First-principles data

compound  system  method  remark  result
a-Al$_2$O$_3$ on bixbyite-type In$_2$O$_3$(001)  mean line of the regular In atoms inside the bixbyite In2O3 in a stack  PBEsol ΔSCF on HSE06 geometries  one small model of the interface  difference of the In 3d binding energy from that of gaseous InCl3 (the solid's counted from the valence band maximum of bixbyite In2O3, and the gas's from the vacuum level) -10.78 eV
amorphous InGa$_3$Zn$_2$O$_8$ capped with amorphous HfO$_2$  mean line of the regular In atoms inside the amorphous InGa3Zn2O8 in a stack  r2SCAN ΔSCF on HSE06 geometries  one small model of the interface  solid-minus-gas difference in indium 3d binding energy, taken from the top of the valence band of amorphous InGa$_3$Zn$_2$O$_8$ for the solid and from the vacuum level for InCl$_3$ gas -10.41 eV
amorphous SiO2 on amorphous InGaZnO4  mean line of the regular In atoms inside the amorphous InGaZnO4 in a stack  PBEsol ΔSCF on HSE06 geometries  one small model of the interface  solid-minus-gas difference in indium 3d binding energy, taken from the top of the valence band of amorphous InGaZnO$_4$ for the solid and from the vacuum level for InCl$_3$ gas -10.17 eV
amorphous InGaZnO$_4$ capped with amorphous HfO$_2$  mean line of the regular In atoms inside the amorphous InGaZnO4 in a stack  r2SCAN ΔSCF on HSE06 geometries  one small model of the interface  solid-minus-gas difference in indium 3d binding energy, taken from the top of the valence band of amorphous InGaZnO$_4$ for the solid and from the vacuum level for InCl$_3$ gas -10.46 eV